Calculated properties

We ran HSE06//r2SCAN+rVV10 on the reaction N(surface) + 3/2 F2(g) → 3 F(surface) + 1/2 N2(g) on initially bare GaN(10-10), after replacing 2.0 N per nm² by 3 F each (0.99 nm² cell) (remark: not checked against measurements) and found that its mean energy of reaction for building up this coverage from zero is -11.21 eV.

When aqueous hydrolysis of the silicon–nitrogen bond by H2O in silicon nitride modeled as the Si(OH)3-NHSiH3 cluster (associative path, 1 extra explicit water, pure water) is calculated with PBE0-D3(BJ)/SMD//B3LYP-D4 (remark: this method missed its lab check; the change with temperature is unreliable; ωB97M-V's Si-N barriers are far below those from measured etch rates), the log10 of the Eyring rate constant per bond (s⁻¹) in pure water at 80 °C is -2.1 and the log10 of the Eyring rate constant per bond (s⁻¹) in pure water at 160 °C is -0.9.

When Sn at the (11-23)[1-100] symmetric tilt grain boundary in hcp Ru (one solute atom per 0.83 nm²) is calculated with RPBE (remark: only its sign in r2SCAN was checked against measurements), the Rice-Wang strengthening energy per solute atom (positive = strengthening, negative = embrittling), solute in its most stable site on either fracture surface is -1.64 eV.

We ran HSE06-D3(BJ)//r2SCAN+rVV10 on the reaction O-SiH3* + MeNH2 → O-SiH2(NHMe)* + H2 (co-reactant's ligand exchange; following O-H* + SiH3(NiPr2) → O-SiH3* + HNiPr2; the grafted Si is bonded to one O of the surface) on α-cristobalite SiO2(101) with a single-silanol density of 4.9 nm⁻² (calculated in a cell of 1.63 square nanometers) (remark: r2SCAN+rVV10 missed its lab check on barriers; a higher saddle may lie on the way) and found that its reaction barrier with respect to the adsorbed initial state is 1.30 eV, its saddle-point energy relative to the reactant asymptote is 0.43 eV and its reverse barrier from the adsorbed products is 1.29 eV.

When the band of the Hf-N stretch of NH bonded to two Hf and Mo (mixed with the antisymmetric Hf-O stretch of OH bonded to two Hf; bend of OH bonded to two Hf and Mo; one mode per cell) at the reacting site after the step N-H* + MoO2Cl2 → N-MoO2Cl* + HCl on aminated monoclinic HfO2(001) covered with bridging NH2 (3.8 per nm²) and bridging OH (3.8 per nm²) (cell covering 1.1 square nanometres) is calculated with r2SCAN+rVV10 (remark: the product may have lower forms), the mean bond distance of the stretching bonds is 2.158 angstrom and the k∥ (Cartesian, interatomic, along the bond) is 6.7 eV/Å².

We ran r2SCAN meta-GGA on interstitial P diffusion in Ti2N in P42/mnm, tetragonal (stable configuration: substitutional P on the N sublattice plus the ejected N atom) (remark: not checked against measurements; the lowest interstitial has a host atom off its site, which may take a high barrier to reach; in the undisturbed crystal it would dissolve less, bind to vacancies more strongly and perhaps move faster; a lower path may have been missed; reaching this path from the most stable site may cost more) and found that its Em along [001] (no ZPE) is 0.70 eV and its ZPE-corrected diffusion barrier along [001] is 0.68 eV.

When the reaction OH* + tBuOH → OtBu* + H2O (surface group's replacement) on hydroxylated rutile SnO2(110), with 4.7 terminal OH and 4.7 bridging OH per nm² (1.29 nm² cell) is calculated with r2SCAN+rVV10 (remark: sensitive to the slab's thickness), the length of the newly formed Sn-O bond in the product is 2.04 angstrom.

We ran PBEsol on HSE06 geometries on the Li_{Al} defect in corundum (Al2O3) (charge -1, spin 1/2, about C1 symmetry, nucleus: Al with 6 O at 1.83 to 1.97 Å, 1.87 Å from the atom with the most spin) and found that its aluminum-27 nuclear quadrupole coupling eQV_zz/h is -2.27 MHz and its Voronoi atomic spin population ρ is -0.004 electrons.

When a surface Si atom (bonded to 3 Si, and to Mg of the adsorbate; 0.1 Å below the adsorbate-free surface's top heavy atom; one of 2 alike) beside the adsorbed product of the step MgCp2 → Mg(C5H5)* + C5H5* on bare Si(100), with buckled dimers (p(2×2)) (coverage 0.85 per nm²) is calculated with HSE06 ΔSCF on r2SCAN+rVV10 geometries (remark: its lab check passed, but had no case like this; the product may have lower forms), the Si 2p3/2 BE (vs. E_vac of the adsorbate-free surface, one-point calibration to experiment) is 103.82 eV and the silicon 2p3/2 core-electron binding energy shift (ΔCEBE) from the same level in the substrate is -0.47 eV.

We ran r2SCAN meta-GGA on interstitial F at the coincidence interface of tetragonal MoSi2(110) with N-terminated wurtzite AlN(000-1) (lowest-energy site, one solute atom per 0.71 nm², 4:9 surface unit cell match, twist angle 0.1°, AlN strain -2.8% and -3.1%) (remark: an idealized interface, with no sites tried inside the AlN) and found that its r_min(F–Si) measured from the solute is 1.65 angstrom, its net atomic charge of the F solute (Bader) is -0.95 e and its Voronoi volume of the F solute is 14.4 Å3.

We ran r2SCAN meta-GGA on As substituting for Si at the coincidence interface of Si-terminated CoSi2(111) with bcc Ta(110) (substituting on the most compressed Si site, one solute atom per 1.22 nm², matched at 5:8 surface cells, rotated by 24.7°, Ta strained by 0.5% and -1.5%) (remark: not checked against measurements; an idealized interface, with no sites tried inside the Ta) and found that its ΔE_seg from a substitutional site in bulk CoSi2 (negative = attractive) is 0.29 eV.

We ran PBEsol on HSE06 geometries on the (Zn_{Al}–Ca_{Al}) defect complex in AlN (charge 0, spin 1, about C1 symmetry, nucleus: Al with 4 N at 1.86 to 1.88 Å, 5.32 Å from the atom with the most spin) and found that its aluminum-27 nuclear quadrupole coupling eQV_zz/h is -3.53 MHz and its Voronoi atomic spin population ρ is 0.001 electrons.

We ran ωB97M-V//ωB97X-D3(BJ) on gaseous Zr(OMe)4(OMe2) (name: (dimethyl ether)tetramethoxozirconium) (remark: not checked against measurements) and found that its vertical ionization potential is 9.26 eV, its adiabatic ionisation potential (AIP) is 8.08 eV, its adiabatic electron affinity EA_ad (anion fragments into a weakly bound complex) is 1.02 eV and its VDE (anion optimizes to a loose complex of fragments) is 2.77 eV.

When the Cl_{i} defect in c-BN (defect charge +1, concentration 1e20 cm⁻³, carrier-phonon scattering not included) is calculated with r2SCAN + T-matrix and Boltzmann transport (remark: this method missed its lab check on dopants that give free carriers; the defect's scattering is probably a little low; rough, as a distortion around the defect is nearly unstable), the average phonon-defect scattering rate at 3 THz is 490 ns⁻¹, the average phonon-defect scattering rate at 4 THz is 45 ns⁻¹, the average phonon-defect scattering rate at 6 THz is 25 ns⁻¹, the average phonon-defect scattering rate at 8 THz is 110 ns⁻¹, the average phonon-defect scattering rate at 12 THz is 180 ns⁻¹ and the average phonon-defect scattering rate at 16 THz is 180 ns⁻¹.

When Na_i at the (0001) single Shockley SF (3,1) in SiC in P63mc, hexagonal (4H stacking, Zhdanov indices ordered towards the Si face, total charge +1 e) is calculated with r2SCAN (VASP), the Bader charge of Na at the lowest-energy site near the middle of the fault is 0.7 e and the minimum Na–C separation, lowest-energy site near the fault center is 2.087 angstrom.

When an O atom (bonded to 2 In and 1 Ga; to 3 In and 1 Ga without the defect; 2.56 Å from the defect) at an O vacancy (charge +2; the missing O was bonded to 3 In and 1 Ga; nearest metals Ga at 2.2 Å, In at 2.3 Å, In at 2.8 Å and Ga at 3.9 Å) in amorphous oxide with a metal composition of In:Ga:Zn = 10:1:1 is calculated with LAK on r2SCAN geometries (remark: such values missed their lab check; a learned potential made the glass; includes a lasting rearrangement of the glass), the ¹⁷O NMR quadrupolar coupling parameter C_Q is 4.85 MHz.

We ran r2SCAN meta-GGA on O interstitial at the As-core 30° Shockley partial dislocation in BAs in F-43m, cubic (Burgers vector 1/6⟨112⟩, line along ⟨110⟩, glide plane (111), core structure: glide set, with its core atoms paired along the line, one defect per 13.5 Å of line) (remark: this method missed its lab check in Si; the clean dislocation would itself be charged) and found that its binding energy to the dislocation in charge state 0 (positive = attractive) is 1.77 eV.

When an interstitial O2 molecule in a-InZnO with In:Zn = 1:1 (at a site beside a void where it rests at charge 0 as a triplet O2 molecule, with O bonded to Zn at 2.30 Å, In at 2.46 Å, and O bonded to Zn at 2.47 Å) is calculated with DD-PBE0 (remark: a learned potential made the glass; not checked against measurements, and a related check on crystals missed; one site in one model; includes a lasting rearrangement of the glass), the charge-state transition level (−/2−) under the CBM is 1.13 eV.

When Ga-substituted ZnSe (F-43m, Zn-site dopant fraction 6.25%, dopant concentration 1.4×10²¹ cm⁻³) (non-SOC calculation, ordered array of neutral impurities, host at its undoped r2SCAN lattice constants) is calculated with HSE06 on r2SCAN geometries (remark: not checked against measurements; its carriers are neither clearly free nor bound), the mean energy of the minority-spin Ga s level in the conduction band (above the valence band edge) is 3.20 eV, the bottom of the minority-spin Ga s level in the conduction band (above the valence band edge) is 3.05 eV, the top of the minority-spin Ga s level in the conduction band (above the valence band edge) is 3.26 eV, the filling of the minority-spin Ga s level in the conduction band is 0.0 % and the share on Ga of the minority-spin Ga s level in the conduction band is 34 %.

When V_O–S complex near the a-SiO2/a-InGaZnO4 interface (6.4 Å into the a-InGaZnO4 from interface 1) is calculated with TASK (remark: one site in one model; shallow levels aren't counted; the passivant doesn't stay bonded at the defect; includes a wider rearrangement of the stack; a more oxidized form may be more stable), the equilibrium charge state for EF = E_VBM of a-InGaZnO4 is 6 e and the equilibrium defect charge in the n-type limit, EF = EC of amorphous InGaZnO4 is 0.00 e.

We ran LAK on r2SCAN geometries on an O atom (bonded to 2 In and 2 Zn at 1.93 to 2.22 Å) in amorphous In-Ga-Zn oxide (In:Ga:Zn = 3:2:1) (defect-free, quenched sample 4) (remark: such values missed their lab check; a learned potential made the glass) and found that its ¹⁷O NMR quadrupolar coupling parameter C_Q is 2.40 MHz.

When the gas-phase protolysis MoCl4 + CH3SH → Mo(CH3S)Cl3 + HCl is calculated with CCSD(T)//ωB97X-D3(BJ) (remark: the same calculation in ωB97M-V missed its lab check on transition metals' reaction enthalpies), the enthalpy of reaction at 298 K is 6.1 kJ/mol.

We ran r2SCAN meta-GGA on a Ga atom (bonded to 4 O; 2.87 Å from the defect) at an O vacancy (charge 0; the missing O was bonded to 3 Ga; nearest metals Ga at 1.5 Å, Ga at 1.8 Å, Ga at 2.4 Å, Ga at 2.9 Å and In at 3.6 Å) in amorphous ternary oxide containing indium and gallium in a mole ratio of 1 to 5 (remark: such values missed their lab check; a learned potential made the glass) and found that its ⁷¹Ga C_Q is 13.4 MHz and its EFG asymmetry parameter η is 0.60.

When aqueous complex formation ([Hf(OH)2(H2O)6]^2+ + C9H7NO = [Hf(C9H6NO)(OH)(H2O)5]^2+ + 2 H2O) (ligand, in any protonation state: 8-hydroxyquinolinate) is calculated with PBE0-D3(BJ)/SMD//B3LYP-D4 with 12 explicit outer waters (remark: not checked against measurements, and ωB97M-V/SMD's mean absolute error on binding constants is 2.5 log units), the logarithm of the equilibrium constant (log_10 K) at 25 °C is 11.0.

When the etch step (*Ge)Si(OH)3 + H(g) → *Ge• + SiH(OH)3(g) (H• breaking the last Si-Ge back bond, from the Si side) on Ge(111):H with one H per top Ge (simulation cell with a 1.25 nm² cross-section parallel to the surface) is calculated with HSE06-D3(BJ)//r2SCAN+rVV10 with a CCSD(T) cluster correction (remark: not checked against measurements), the energy of reaction between the separated reactants and the separated products is -1.05 eV, the reaction energy to the adsorbed products, referenced to the separated reactants, excluding desorption is -1.34 eV and the E_des of the gaseous product is 0.29 eV.

We ran r2SCAN+rVV10//rev-vdW-DF2 on cyclo[C(CH2)CCHCHCH] on Al-terminated D0₂₃-type ZrAl3(110) (remark: the same calculation in rev-vdW-DF2 missed its lab check) and found that its formation energy relative to CH4(g) and H2(g) is 7.44 eV.

When an MFM capacitor at V = 0 (film: Pca21 Hf0.5Zr0.5O2 (111), both electrodes: Ru (0001)) (6 cation planes thick, ordered alloy, hcp Ru strained to fit the film, abrupt single-domain model, polarization relative to cubic fluorite, Pt replacing the metal in the top electrode's first plane, P pointing toward the top interface) is calculated with HSE06 band edges on the r2SCAN+rVV10 line-up (remark: this method missed its lab check), the Φn (P pointing away from the interface) is 2.25 eV, the φBn at the interface where P points from the film into the electrode is 2.53 eV, the hole barrier height for polarization directed away from the interface is 3.50 eV and the hole barrier Φh at the interface with positive bound polarization charge is 3.22 eV.

We ran HSE06 on r2SCAN geometries on an O atom (bonded to 1 Ga and 2 Zn; 2.89 Å from the defect) at an O vacancy with one H 2.5 Å away (charge -1; as H on metal; the missing O was bonded to 1 Ga and 2 Zn; the metals nearest to the vacant site are Ga at 1.6 Å, Zn at 1.7 Å, Zn at 2.2 Å, Ga at 2.9 Å and Ga at 3.3 Å) in amorphous Ga-Zn oxide (Ga:Zn = 1:1) (remark: such values missed their lab check; a learned potential made the glass; metals trap two of the electrons; the sign means little, as η is near 1) and found that its ¹⁷O NMR quadrupolar coupling parameter C_Q is 5.39 MHz.

We ran ωB97M-V/SMD//B3LYP-D4 on the first intermediate in the aqueous cleavage of the Ge-Ge bond of Ge(GeH3)(OH)F-GeH3 (a cluster model of germanium) by F⁻ (3 further explicit waters, etchant at 1 mol/L, associative path; at this point: adduct) and found that its Wiberg bond index of the Ge–Ge bond to the leaving group is 0.93, its intrinsic atomic orbital (IAO) charge on the Ge center is 0.99 e and its IAO partial charge of the leaving germanium atom is 0.24 e.

We ran HISS on the (V_{N}–Ti_{Si}) defect complex in beta-Si3N4 (N site with 3 Si ligands, mean bond length 1.73 Å, net spin moment 0 μB when the charge is -1 and 1 μB when it is -2, metastable geometry at charge -2) (remark: this method missed its lab check) and found that its charge-state transition level (−/2−) referenced to the VBM is 4.52 eV and its charge-state transition level (−/2−) under the CBM is 2.11 eV.

We ran r2SCAN meta-GGA on the (S_{C}–Mg_{C}) defect complex in diamond (C) (global-minimum configuration found for each charge state) (remark: the spin is unsure) and found that its defect relaxation volume in charge state +2 at EF = E_VBM is 17.0 Å3, its defect relaxation volume in charge state +2 at EF = E_CBM is 18.7 Å3, its (dE_f/dε_∥)_min over orientations, (001) biaxial strain, tension positive, q = +2, EF = E_VBM is -877 meV/%, its maximum dE_f/dε over defect orientations for biaxial tensile strain in the (001) plane, q = +2, EF at the VBM is -845 meV/%, its strain derivative of the defect formation energy for uniaxial stress along [110] (tensile strain positive), charge state +2, EF at the VBM, minimum over defect orientations is -518 meV/% and its formation energy change per unit tensile strain under [110] uniaxial stress, highest value over orientations, q = +2, EF at the valence band maximum is -320 meV/%.

We ran binary-encounter-Bethe (BEB) theory on G0W0 levels//ωB97X-D3(BJ) on gaseous MeC≡CMe (name: 2-butyne) (remark: not checked against measurements) and found that its E(σ_max) for electron-impact ionization is 72 eV.